Calculated properties

We ran HSE06 + one-dimensional multiphonon theory on N on O's site in rutile GeO2 (space group P42/mnm) (net spin 1 μB at charge +2 and 0 μB at charge +1, in a metastable form at charge +2) (remark: one charge is never the lowest (negative U); such values missed their lab check badly, and real capture can be far faster) and found that its hole capture cross section by direct multiphonon emission at 300 K for the defect in charge state +1 is 2.3e-20 cm², its hole capture cross section by direct multiphonon emission at 150 K for the defect in charge state +1 is 1e-22 cm², its hole capture cross section by direct multiphonon emission at 450 K for the defect in charge state +1 is 4.3e-19 cm², its direct multiphonon hole capture coefficient at 300 K for the defect in charge state +1 is 2.4e-13 cm³/s and its activation energy of the hole capture cross section near 300 K for charge state +1 is 0.20 eV.
We ran DD-r2SCAN + one-dimensional multiphonon theory with HSE06 coupling on a Vac_Te center in zincblende ZnTe (net spin moment: 0 μB for charge +2, 1 μB for charge +1) (remark: one charge is never the lowest (negative U); one vibration describes it poorly; from an extrapolated curve; such values missed their lab check badly, and real capture can be far faster) and found that its direct multiphonon electron capture cross-section at 300 K, charge state +2 is 1.1e-13 cm² and its hole capture cross section by direct multiphonon emission at 300 K for the defect in charge state +1 is 2.8e-18 cm².